Simulation summary

Cu2ZnSiTeS3 [Cm] / HSE06 (remark: with a line 94% as strong at 498 cm⁻¹) / frequency ω of the mode with the highest IR intensity at the HSE06 level 464 cm-1
double perovskite strontium copper tellurate / HSE06 (remark: with a line 83% as strong at 375 cm⁻¹) / frequency ω of the mode with the highest IR intensity at the HSE06 level 668 cm-1
MnGeO4 [I41md] / HSE06 (remark: with a line 85% as strong at 357 cm⁻¹) / frequency ω of the mode with the highest IR intensity at the HSE06 level 548 cm-1
CaNiSi2O6 [C2/c] / HSE06 (remark: with a line 91% as strong at 954 cm⁻¹) / frequency ω of the mode with the highest IR intensity at the HSE06 level 882 cm-1
CuPO3F [P21/c] / HSE06+D3 (remark: with a line 82% as strong at 1244 cm⁻¹) / frequency ω of the mode with the highest IR intensity at the HSE06 level 1127 cm-1
Ag₂HgSnSe₂S₂ [C2] / HSE06 (remark: with a line 95% as strong at 326 cm⁻¹) / frequency ω of the mode with the highest IR intensity at the HSE06 level 218 cm-1
LiPbCl₃ [Cmc2₁] / HSE06+D3 (remark: with a line 91% as strong at 361 cm⁻¹) / frequency ω of the mode with the highest IR intensity at the HSE06 level 168 cm-1
BiScO₄ [P2/c] / HSE06 (remark: with a line 93% as strong at 469 cm⁻¹) / frequency ω of the mode with the highest IR intensity at the HSE06 level 369 cm-1